Formula  Symmetry  Theory  DOS near EF (about ±0.2 eV) [states/eV per atom]
TiPtSi  P63mc, hexagonal  vdW-DF-cx  0.337